| crystal | space group | theory | result |
|---|---|---|---|
| orthorhombic La<sub>2</sub>PtAgGe<sub>4</sub> | No. 38 | r2SCAN | interband part of Im ε(ω) at a photon energy of 3 eV 14; interband part of Im ε(ω) at a photon energy of 5 eV 7.9 |
| orthorhombic TaPd<sub>8</sub>Al<sub>2</sub> | No. 71 | r2SCAN | interband part of Im ε(ω) at a photon energy of 0.5 eV 42; interband part of Im ε(ω) at a photon energy of 0.75 eV 32; interband part of Im ε(ω) at a photon energy of 1 eV 24; interband part of Im ε(ω) at a photon energy of 1.25 eV 23; interband part of Im ε(ω) at a photon energy of 1.5 eV 27; interband part of Im ε(ω) at a photon energy of 2 eV 27 |
| tetragonal Sr<sub>2</sub>Ag<sub>3</sub>AuAl<sub>4</sub> | No. 115 | r2SCAN | interband part of Im ε(ω) at a photon energy of 3 eV 4.7; interband part of Im ε(ω) at a photon energy of 5 eV 4.6 |
| cubic CaScZnGa | No. 216 | r2SCAN | interband part of Im ε(ω) at a photon energy of 3 eV 14; interband part of Im ε(ω) at a photon energy of 5 eV 7.8 |
| hexagonal Ta<sub>3</sub>AsSe<sub>3</sub> | No. 176 | r2SCAN | interband part of Im ε(ω) at a photon energy of 3 eV 8.9; interband part of Im ε(ω) at a photon energy of 5 eV 10 |
| tetragonal Ca<sub>4</sub>YTe<sub>5</sub> | No. 139 | r²SCAN+rVV10 | interband part of Im ε(ω) at a photon energy of 3 eV 3.0; interband part of Im ε(ω) at a photon energy of 5 eV 7.8 |
| rhombohedral MgAuZnGa | No. 160 | r2SCAN | interband part of Im ε(ω) at a photon energy of 0.5 eV 23; interband part of Im ε(ω) at a photon energy of 0.75 eV 29; interband part of Im ε(ω) at a photon energy of 1 eV 29; interband part of Im ε(ω) at a photon energy of 1.25 eV 21; interband part of Im ε(ω) at a photon energy of 1.5 eV 17; interband part of Im ε(ω) at a photon energy of 2 eV 14 |
| rhombohedral ordered Ba<sub>0.75</sub>Ca<sub>0.25</sub>Pt<sub>2</sub> | No. 160 | r2SCAN | interband part of Im ε(ω) at a photon energy of 3 eV 9.6; interband part of Im ε(ω) at a photon energy of 5 eV 7.5 |
| Ti4NbN4 | I4/m | r2SCAN | interband part of Im ε(ω) at a photon energy of 3 eV 9.4; interband part of Im ε(ω) at a photon energy of 5 eV 7.2 |
| trigonal Ba<sub>2</sub>Pd<sub>4</sub>GaSn | No. 164 | r2SCAN | interband part of Im ε(ω) at a photon energy of 0.5 eV 32; interband part of Im ε(ω) at a photon energy of 0.75 eV 12; interband part of Im ε(ω) at a photon energy of 1 eV 11; interband part of Im ε(ω) at a photon energy of 1.25 eV 10; interband part of Im ε(ω) at a photon energy of 1.5 eV 7.3; interband part of Im ε(ω) at a photon energy of 2 eV 7.4 |
| orthorhombic La<sub>5</sub>Pt<sub>4</sub>Au | No. 71 | r2SCAN | interband part of Im ε(ω) at a photon energy of 3 eV 7.7; interband part of Im ε(ω) at a photon energy of 5 eV 5.7 |
| tetragonal Ca<sub>2</sub>LaAl | No. 99 | r2SCAN | interband part of Im ε(ω) at a photon energy of 3 eV 5.1; interband part of Im ε(ω) at a photon energy of 5 eV 3.5 |